{"formula": "ZnBeS2", "sg": "Pmc21", "xc": "a search for surface states (r²SCAN)", "remark": "may differ on a face or cut of like energy", "calculated part of the gap that surface states fill [eV]": 0.10, "calculated reach of filled surface states into the gap [eV]": 0.00, "calculated reach of empty surface states into the gap [eV]": 0.10}
{"formula": "tetragonal ordered Mg0.25Cd0.25Zn0.5BeTe2", "sg": "#81", "xc": "a search for surface states (r²SCAN)", "remark": "may differ on a face or cut of like energy", "calculated part of the gap that surface states fill [eV]": 0.11, "calculated reach of filled surface states into the gap [eV]": 0.00, "calculated reach of empty surface states into the gap [eV]": 0.11}
{"formula": "monoclinic BeSi4O9", "sg": "#5", "xc": "a search for surface states (r²SCAN)", "remark": "may differ on a face or cut of like energy", "calculated part of the gap that surface states fill [eV]": 0.75, "calculated reach of filled surface states into the gap [eV]": 0.32, "calculated reach of empty surface states into the gap [eV]": 0.42}
{"formula": "Si2O3Cl2", "sg": "I213", "xc": "a search for surface states (r²SCAN+rVV10)", "remark": "may differ on a face or cut of like energy; a learned potential puts a cut that couldn't be used 0.12 J/m² lower", "calculated part of the gap that surface states fill [eV]": 1.44, "calculated reach of filled surface states into the gap [eV]": 1.44, "calculated reach of empty surface states into the gap [eV]": 0.00}